DFT results

Calculations on neutral Ga on the As site (next to 1 Ga and 3 In) in InGaAs2 (space group P3m1) (32-atom cell, from the pure elements) with PBEsol (remark: doubtful) yield an E_form of 1.37 eV.